DFT results

We ran DFT (LDA) on K<sub>2</sub>Al<sub>2</sub>Se<sub>3</sub>S (space group #1) (remark: doubtful: it includes the strain energy of another functional's geometry) and found that its formation energy is -1.1 eV/atom. When Cs<sub>2</sub>SnHgBr<sub>6</sub> (space group #148) is calculated with optB88-vdW (remark: doubtful: it includes the strain energy of another functional's geometry), the formation energy is -1.4 eV/atom. We ran DFT (r2SCAN) on Co<sub>4</sub>Ni<sub>6</sub>CuAg (space group #139) and found that its formation energy is 0.1 eV/atom. We ran DFT (r2SCAN) on In<sub>3</sub>AlAs<sub>2</sub>Sb<sub>2</sub> (space group #156) and found that its formation energy is -0.3 eV/atom. We ran TM on MgMoCl<sub>6</sub> (space group #148) and found that its formation energy is -1.3 eV/atom. When Ta<sub>4</sub>WTi (space group #123) is calculated with PET-MAD-S 1.6 (machine-learned potential), the formation energy is 0.0 eV/atom. We ran PET-OMAD-S (machine-learned potential) on SrMgCu2Ge2 (space group P-3m1) and found that its formation energy is -0.4 eV/atom. When Ag<sub>2</sub>Fe<sub>2</sub>TeS<sub>3</sub> (space group #5) is calculated with MACE-MPA-0 (machine-learned potential) (remark: not the ground state), the formation energy is -0.1 eV/atom. We ran rVV10 on Ta<sub>2</sub>TiSnS<sub>8</sub> (space group #2) and found that its formation energy is -1.0 eV/atom. We ran hybrid DFT (HSE06) on Cr2InGaO6 (space group Pm) and found that its formation energy is -1.9 eV/atom. We ran vdW-DF on SbInO<sub>3</sub> (space group #161) and found that its formation energy is -1.5 eV/atom. When IrAg<sub>2</sub>Co<sub>3</sub> (space group #10) is calculated with SevenNet-l3i5 (machine-learned potential), the formation energy is 0.4 eV/atom. We ran PET-MAD-S 1.6 (machine-learned potential) on GaAl<sub>2</sub>PAs<sub>2</sub> (space group #119) and found that its formation energy is -0.6 eV/atom. We ran r2SCAN+rVV10 on La<sub>2</sub>PtCuC (space group #123) and found that its formation energy is -0.4 eV/atom. When CoRu3Sn8 (space group P422) is calculated with DFT (PBEsol), the formation energy is -0.2 eV/atom. We ran DFT (LDA) on ScNiCu (space group #63) (remark: doubtful: it includes the strain energy of another functional's geometry) and found that its formation energy is -0.4 eV/atom. When LaZn<sub>4</sub>In (space group #65) is calculated with DFT (r2SCAN), the formation energy is -0.4 eV/atom. When As<sub>2</sub>GeO<sub>5</sub> (space group #36) is calculated with optB88-vdW (remark: doubtful: it includes the strain energy of another functional's geometry), the formation energy is -1.4 eV/atom. We ran MACE-MPA-0 (machine-learned potential) on Ba<sub>2</sub>TaSnO<sub>6</sub> (space group #123) and found that its formation energy is -2.7 eV/atom. We ran hybrid DFT (HSE06) on CaRhCoP<sub>2</sub> (space group #119) and found that its formation energy is -1.0 eV/atom. When VMnAl (space group #107) is calculated with hybrid DFT (HSE06), the formation energy is 0.2 eV/atom. When Zr<sub>2</sub>MgAl (space group #65) is calculated with DFT (r2SCAN), the formation energy is -0.2 eV/atom. When SnBi<sub>4</sub>Se<sub>7</sub> (space group #164) is calculated with r2SCAN+rVV10, the formation energy is -0.4 eV/atom. We ran r2SCAN+SOC on Ta<sub>2</sub>W<sub>2</sub>Mo (space group #107) and found that its formation energy is -0.1 eV/atom. We ran DFT (PBEsol) on Mg<sub>3</sub>BeAs<sub>2</sub>O (space group #123) and found that its formation energy is -0.7 eV/atom. When IrRuCuAl (space group #216) is calculated with RPA@r2SCAN, the formation energy is -0.2 eV/atom. We ran DFT (PBEsol) on Zr<sub>2</sub>Si<sub>3</sub>C<sub>5</sub> (space group #44) and found that its formation energy is -0.1 eV/atom. We ran DFT (PBEsol) on KNaSrSn (space group #216) and found that its formation energy is -0.3 eV/atom. We ran hybrid DFT (HSE06) on Ag<sub>3</sub>Al<sub>5</sub> (space group #187) and found that its formation energy is 0.0 eV/atom. We ran DFT (LDA) on CaYSeS (space group #160) and found that its formation energy is -2.2 eV/atom. We ran DFT (PBEsol) on Pt3Se8 (space group R-3) and found that its formation energy is -0.2 eV/atom. We ran DFT (r2SCAN) on Lu<sub>2</sub>RuNi<sub>3</sub> (space group #166) and found that its formation energy is -0.4 eV/atom.